{"formula": "gaseous TiCl(OH)", "case": "name: chloro(hydroxo)titanium", "xc": "ωB97M-V//ωB97X-D3(BJ)", "E(cation//cation) − E(cation//neutral) [eV]": -0.27, "ΔE for anion relaxation from the neutral equilibrium structure [eV]": -0.03}
{"formula": "gaseous tBu-dad", "case": "name: 1,4-di-tert-butyl-1,4-diazabutadiene", "xc": "ωB97M-V//ωB97X-D3(BJ)", "remark": "the ion is at best metastable", "E(cation//cation) − E(cation//neutral) [eV]": -0.73}